Crystal & Symmetry & System & Method & Remark & Result \\
\hline
Ba$_2$ZrSnO$_6$ & Fm$\bar{3}$m, #225 & neutral Ba vacancy (V$_{Ba}$), under barium-rich conditions & r2SCAN meta-GGA & - & formation energy before relaxation 10.62 eV; change in total magnetic moment 1.9 μB \\
YIrGe$_2$ & Immm, #71 & neutral Ge vacancy (V$_{Ge}$), 4i site at (0, 0, 0.42), Ge-rich conditions & r2SCAN meta-GGA & - & formation energy before relaxation 2.65 eV; change in total magnetic moment 0.0 μB \\
MoPt2-type VPt$_2$ & Immm, #71 & neutral Pt vacancy (Vac$_{Pt}$), under platinum-rich conditions & r2SCAN meta-GGA & - & formation energy before relaxation 2.38 eV; change in total magnetic moment 0.2 μB \\
RbKS & Pnma & neutral Rb vacancy, Rb-rich & r2SCAN+rVV10 & - & formation energy before relaxation 3.42 eV \\
Hf$_4$CuP & P4/mcc, #124 & neutral Cu vacancy (V$_{Cu}$), under copper-rich conditions & r2SCAN meta-GGA & - & formation energy before relaxation 1.48 eV; change in total magnetic moment 0.0 μB \\
MgPd2 & Pnma & neutral Mg vacancy, Mg-rich & r2SCAN meta-GGA & - & formation energy before relaxation 3.13 eV; change in total magnetic moment 0.0 μB \\
ZnTa2(P2O7)3 & P21/c & neutral Zn vacancy, Zn-rich & r2SCAN meta-GGA & - & formation energy before relaxation 9.70 eV; change in total magnetic moment 2 μB \\
fergusonite yttrium niobate & - & neutral O vacancy (V$_{O}$), at (0.25, 0.47, 0.2), Wyckoff 8f, μ_O at the O-rich limit & r2SCAN meta-GGA & - & formation energy before relaxation 6.24 eV; change in total magnetic moment 0.0 μB \\
Mg$_2$CrN$_3$ & Cmc2$_1$, #36 & neutral Mg vacancy (V$_{Mg}$), under magnesium-rich conditions & r2SCAN meta-GGA & - & formation energy before relaxation 4.90 eV; change in total magnetic moment -2 μB \\
Ti$_2$InC MAX phase & - & neutral In vacancy (V$_{In}$), under indium-rich conditions & r2SCAN meta-GGA & - & formation energy before relaxation 2.60 eV; change in total magnetic moment 0.0 μB \\
Hf$_5$GaSb$_3$ & P6$_3$/mcm, #193 & neutral Hf vacancy (V$_{Hf}$), Wyckoff position 4d (1/3, 2/3, 0), Hf-rich conditions & r2SCAN meta-GGA & - & formation energy before relaxation 1.51 eV \\
tin(IV) fluoride & I4/mmm, #139 & neutral F vacancy (V$_{F}$), 4e site (0, 0, 0.25), under F-rich conditions & r2SCAN+rVV10 & - & formation energy before relaxation 4.27 eV; change in total magnetic moment 1 μB \\
PdCrO$_2$ delafossite & - & neutral Cr vacancy (V$_{Cr}$), under chromium-rich conditions & r2SCAN+U & - & formation energy before relaxation 7.40 eV; change in total magnetic moment 1.2 μB \\
FeNi$_3$ & Pmmn, #59 & neutral Fe vacancy (V$_{Fe}$), under iron-rich conditions & r2SCAN meta-GGA & - & formation energy before relaxation 2.34 eV; change in total magnetic moment -3 μB \\
rock salt scandium nitride & Fm$\bar{3}$m, #225 & neutral Sc vacancy (V$_{Sc}$), under scandium-rich conditions & r2SCAN meta-GGA & - & formation energy before relaxation 11.02 eV; change in total magnetic moment 1 μB \\
SrCuSeF & P4/nmm, #129 & neutral F vacancy (V$_{F}$), under fluorine-rich conditions & r2SCAN meta-GGA & - & formation energy before relaxation 6.80 eV; change in total magnetic moment 1 μB \\
Lu$_6$Ge$_4$O$_{17}$ & P2/c, #13 & neutral Ge vacancy (V$_{Ge}$), at (0.12, 0.36, 0.9), Wyckoff 4g, in the Ge-rich regime & r2SCAN meta-GGA & - & formation energy before relaxation 12.42 eV; change in total magnetic moment 2 μB \\
RbBe2(BO3)F2 & R-3c & neutral F vacancy, F-rich & r2SCAN meta-GGA & - & formation energy before relaxation 7.02 eV; change in total magnetic moment 1 μB \\
Ag$_3$In$_2$(PO$_4$)$_3$ & C2/c, #15 & neutral O vacancy (V$_{O}$), at (0.14, 0.07, 0.33), Wyckoff 8f, μ_O at the O-rich limit & r2SCAN meta-GGA & - & formation energy before relaxation 4.32 eV; change in total magnetic moment 0.0 μB \\
yttrium oxyorthogermanate & C2/c, #15 & neutral Y vacancy (V$_{Y}$), at (0.04, 0.24, 0.46), Wyckoff 8f, μ_Y at the Y-rich limit & r2SCAN meta-GGA & - & formation energy before relaxation 16.51 eV; change in total magnetic moment 1 μB \\
MnP-type IrSi & Pnma & neutral Si vacancy, Si-rich & r2SCAN meta-GGA & - & formation energy before relaxation 4.04 eV; change in total magnetic moment 0.0 μB \\
Ba$_4$CaCu$_2$O$_6$(CO$_3$) & Amm2, #38 & neutral O vacancy (V$_{O}$), 2a position, fractional coordinates 0, 0, 0.53, oxygen-rich environment & r2SCAN meta-GGA & Its Cu is formally divalent, but has no moment here. Opposed spins weren't tried, and may lie lower and have a far wider gap, so this state and its values may be false & formation energy before relaxation 3.88 eV; change in total magnetic moment 0.0 μB \\
Ho$_3$Pt$_2$Ga$_9$ & Immm, #71 & neutral Pt vacancy (V$_{Pt}$), under platinum-rich conditions & r2SCAN meta-GGA & - & formation energy before relaxation 2.60 eV; change in net magnetisation with 4f moments omitted 0.0 μB \\
sulvanite-type copper vanadium telluride & P$\bar{4}$3m, #215 & neutral Te vacancy (Vac$_{Te}$), under tellurium-rich conditions & r2SCAN+rVV10 & - & formation energy before relaxation 3.74 eV; change in total magnetic moment 0.0 μB \\